At the HSE06 level, LiPbSbS<sub>3</sub> [No. 11] shows a calculated bandgap of 1.37 eV.
At the HSE06 level, TlCuGa<sub>2</sub>Br<sub>8</sub> (thallium copper gallium bromide) [No. 147] shows a calculated bandgap of 3.16 eV.
According to HSE06, Tl<sub>2</sub>PbUBr<sub>8</sub> (thallium lead uranium bromide) [No. 2] has a calculated bandgap of 2.66 eV.
According to HSE06, Pr2O2(CN2) [P-3m1] (remark: 4f levels left out) has a calculated bandgap of 4.92 eV.
According to HSE06, B<sub>5</sub>Na<sub>3</sub>O<sub>10</sub>Zn [#14] has a calculated bandgap of 6.26 eV.
At the r2SCAN level, ordered Sr<sub>0.8</sub>Ca<sub>0.2</sub> [No. 12] shows a calculated bandgap of 0.00 eV.
At the HSE06 level, Ge<sub>2</sub>SiF<sub>8</sub> [No. 12] shows a calculated bandgap of 6.20 eV.
At the HSE06 level, La<sub>3</sub>CuCo<sub>2</sub>O<sub>9</sub> (lanthanum copper cobalt oxide) [No. 165] shows a calculated bandgap of 1.24 eV.